Crystal	Symmetry	Case	Method	Result	measured
MoSTe	F-43m	-	PET-OMAD-S (machine-learned potential)	longitudinal acoustic velocity (polycrystalline average) 3.587 km s⁻¹; polycrystalline shear wave velocity 1.552 km s⁻¹; Debye temperature derived from elastic moduli 186.8 K	-
Na2Te	Fm-3m	under an applied pressure of 6 GPa	GGA-PBEsol	a 6.788 angstrom; mass per unit volume 3.686 g cm⁻³; mean NN distance 2.939 angstrom; minimum first-shell coordination distance d_min of Na 2.939 angstrom; longest Na bond length in the first coordination shell 2.939 angstrom; ΔV/V0 -17.49 %	Na2Te (Fm-3m) at ambient pressure: density = 2.9 g/cm³; Na2Te (fluorite, Fm-3m) at ambient pressure: a = 7.31 Å (X-ray diffraction)